| crystal | space group | theory | reflectance (450 nm) [%] | reflectance (550 nm) [%] | reflectance (633 nm) [%] | reflectance (650 nm) [%] |
|---|---|---|---|---|---|---|
| TiMnGa2 | P4/mmm | r²SCAN | 46 | 48 | 50 | 50 |
| ScPd5Au2 | #55 | r²SCAN | 56 | 56 | 61 | 61 |